Calculated properties

Compound & Case & Functional & Remark & Result \\
\hline
Cu substituting for Ta in amorphous Ta₅₀Si₂₀N₃₀ & averaged over sites & RPBE on r2SCAN geometries & not checked against measurements; a learned potential made the glass; some hops end in hardly any well; sites were chosen for an easy hop of the host's atom & hopping barrier to a neighbouring vacant Ta site 0.39 eV; vacancy-mechanism activation energy referenced to Ta self-diffusion, ΔE_m − E_b with E_b positive for attraction -1.38 eV \\
Mo substituting for Ta in amorphous Ta₃₆Si₁₄N₅₀ & averaged over sites & PBEsol on r2SCAN geometries & not checked against measurements; a learned potential made the glass; the electronic state varies in some hops; only 1 site gave a value; sites were chosen for an easy hop of the host's atom & hopping barrier to a neighbouring vacant Ta site 1.14 eV; vacancy-mechanism activation energy referenced to Ta self-diffusion, ΔE_m − E_b with E_b positive for attraction 0.97 eV \\
B on Ta's site in amorphous Ta36Si14N50 & mean over sites & PBEsol on r2SCAN geometries & not checked against measurements; a learned potential made the glass; only 1 site gave a value; sites were chosen for an easy hop of the host's atom & hopping barrier to a neighbouring vacant Ta site 0.67 eV \\
Rh substituting for Ta in amorphous Ta₂N & averaged over sites & PBEsol on r2SCAN geometries & not checked against measurements; a learned potential made the glass; only 2 sites gave a value; sites were chosen for an easy hop of the host's atom & hopping barrier to a neighbouring vacant Ta site 0.57 eV \\